Simulation summary

compound  symmetry  system  method  remark  ΔE_sub [eV]
RbTlCdSe2  C2/m  As substituting for Se (3-fold site), 1 in 12  DFT (LDA)  doubtful: it includes the strain energy of another functional's geometry  1.86
Ca1 Ge2  P-3m1, no. 164  Hf on the Ca site (7-fold site), 1 of 12 replaced  PET-OMat-S (machine-learned potential)  -  1.77
Cu3 La4 Ru1  Pmm2, no. 25  Au on the Cu site (next to 7 La and 2 Ru), 1 of 12 replaced  DFT-r2SCAN  -  -1.41
Nb3 Se4  P63/m, no. 176  Pd on the Nb site, 1 of 12 replaced  DFT-r2SCAN  doubtful: it includes the strain energy of another functional's geometry  1.80
L10 AuCu  P4/mmm, no. 123  Y on the Au site, 1 of 16 replaced  DFT-r2SCAN  -  -0.89
Ag1 La1 Sb1  P63/mmc, no. 194  Ge on the Sb site, 1 of 12 replaced  PET-MAD-S 1.6 (machine-learned potential)  -  0.52
Au1 C2 Hf4 S1  P-6m2, no. 187  N on the C site, 1 of 8 replaced  r2SCAN+SOC  doubtful: it includes the strain energy of another functional's geometry  -1.27
Bi1 C1 La2 Mg1  P4/mmm, no. 123  Sn on the Mg site, 1 of 6 replaced  r2SCAN+SOC  doubtful: it includes the strain energy of another functional's geometry  0.51
Cd2SnO4  Pbam  Ni substituting for Sn, 1 in 4  DFT-r2SCAN  -  3.47
Hf2 Ir3 Sc2  R-3m, no. 166  Pd on the Ir site (11-fold site), 1 of 21 replaced  DFT-r2SCAN  -  0.94
Ag1 Al1 Co2  P-6m2, no. 187  Pb on the Ag site, 1 of 9 replaced  PET-OMat-S (machine-learned potential)  -  0.37
MgLaAg  P31m  Pt substituting for Ag (next to 3 La and 6 Mg), 1 in 9  DFT-PBEsol  -  -1.59
MgVO3  Cmcm  Ni substituting for Mg, 1 in 6  DFT-HSE06  -  3.10
Cu1 Hf4 Si1  P4/mcc, no. 124  Nb on the Hf site, 1 of 16 replaced  DFT-r2SCAN  -  0.11
In2AsSb  P1  Se substituting for Sb (site 1 of 2), 1 in 8  DFT-HSE06  doubtful  -0.08
Ge5 Si8 Sn1  Imm2, no. 44  As on the Ge site (site 3 of 5), 1 of 10 replaced  DFT (LDA)  doubtful: it includes the strain energy of another functional's geometry  0.49